At the HSE06 level, Rb3PuP2O8 (C2/m) shows a calculated direct gap Eg^dir of 3.86 eV.